Computed values

crystal & symmetry & case & method & remark & result \\
\hline
trigonal Cu15 O1 Ti4 & P$\bar{3}$ & - & r²SCAN & - & E$_{form}$ -0.2 eV atom⁻¹ \\
orthorhombic Ag2 Nb1 & Cmme & - & r²SCAN & - & cell volume per atom 18 Å^3/atom \\
rhombohedral Bi3 Te5 Tl2 & R$\bar{3}$m & - & r²SCAN & - & calculated energy band gap 0.0 eV \\
IrSiSe & P21/c & - & r²SCAN & - & D$_{calc}$ 9.55 g/cc; E$_{coh}$ 5.42 eV atom⁻¹ \\
CuAl4P7 & I41/a & - & r²SCAN+rVV10 & - & average surface energy γ$_{avg}$ of the Wulff particle 1.00 J/m2; surface area fraction of the dominant form on the equilibrium crystal shape 39 %; flatness of the minimum-surface-energy crystal shape 1.18; elongation of the equilibrium morphology 1; ECS sphericity 0.95; energy of formation of a 5 nm nanocrystal -0.263 eV atom⁻¹ \\
Cu4Ti3O8 & R-3m & - & r²SCAN & - & total magnetic moment per atom 0.0 μ_B/atom \\
(10$\bar{1}$4)-oriented rhombohedral B2 Hf1 Mg1 O6 surface & R$\bar{3}$ & - & r²SCAN & - & γ$_{surf}$ 1.1 J/m2 \\
orthorhombic Gd3 Ir1 & Pnma & - & r²SCAN+rVV10 & the magnetic order is undecided & maximum atomic magnetic moment μ$_{max}$ 7.19 Bohr magnetons; magnetisation μ$_{0M}$ 2.44 T; spin polarization ratio at the Fermi energy (absolute value) 15 %; FM stabilisation energy against the most favourable competing order 3 meV per magnetic atom \\
orthorhombic Os1 Si1 Te1 & Pmn2$_1$ & - & r²SCAN & - & ε$_{elec}$ from r2SCAN 17.74 \\
(11$\bar{2}$3)-oriented rhombohedral Hg7 Mn1 S8 Se8 Zn8 surface & R3m & - & r²SCAN+rVV10 & may be polar & γ$_{surf}$ 0.6 J/m2 \\
Zr4Ge4Si & Pmmn & element: Si & r²SCAN & - & specific surface energy of the easiest face in its most favourable termination 1.20 J/m2; work function Φ for the most stable facet and termination 4.38 eV; top-view Si coverage of the most stable facet 0.00 % \\
orthorhombic La1 Ni8 Pr1 Ru2 & C222 & - & r²SCAN & 4f moments left out & total magnetic moment per atom 0.5 μ_B/atom \\